Calculations on O at a substitutional site next to Ge at a substitutional site in C (space group #227) (charge -1, C1 symmetry, atom: the defect's O, with 1 C and 1 Ge as neighbours) with r2SCAN yield a ∠C–O–Ge of 118 °.